| Formula | Symmetry | Case | Functional | Remark | Result |
|---|---|---|---|---|---|
| AlSrF6 | Fm-3m | - | r²SCAN | - | calculated energy gap 0.00 eV |
| IrTi2 | I4/mmm | - | r2SCAN+SOC | - | cell volume per atom 15.2 Å³ per atom |
| BaSb2O6 | P4/mmm | -1% biaxial strain in the (001) plane | PBEsol | without LO-TO splitting | maximum zone-center phonon frequency (no LO-TO splitting) 872 cm-1 |
| InHf4C2As | P-6m2 | - | MACE-MPA-0 (machine-learned potential) | - | cell volume per atom 16.8 Å³ per atom |